DFT results

cubic Nb4CN3 (#221)
functional: MACE-MPA-0 (machine-learned potential)
V/N: 11.1 A^3/atom

tetragonal BST50 (#107)
functional: GGA-PBE
V/N: 12.8 A^3/atom